compound	space group	functional	mixing enthalpy with respect to P1 Mg<sub>4</sub>ZnSSe<sub>4</sub> and P1 Mg<sub>4</sub>ZnSTe<sub>4</sub> [meV per atom]
Mg4ZnSTe2Se2	P1	r2SCAN+rVV10	14.71